With r²SCAN on an unrelaxed geometry taken from a crystal, we obtain for gaseous Fe2(acac)3(hfac)2 (from the P-1 crystal, 2 f.u. per primitive cell, disorder replaced by an ordered model) an energy of the S = 7/2 state relative to the S = 9/2 state of 79 kJ/mol, an energy of the S = 3/2 state relative to the S = 9/2 state of 186 kJ/mol, an energy of the S = 5/2 state relative to the S = 9/2 state of 188 kJ/mol and an energy of the broken-symmetry S = 1/2 state relative to the S = 9/2 state of 189.0 kJ/mol.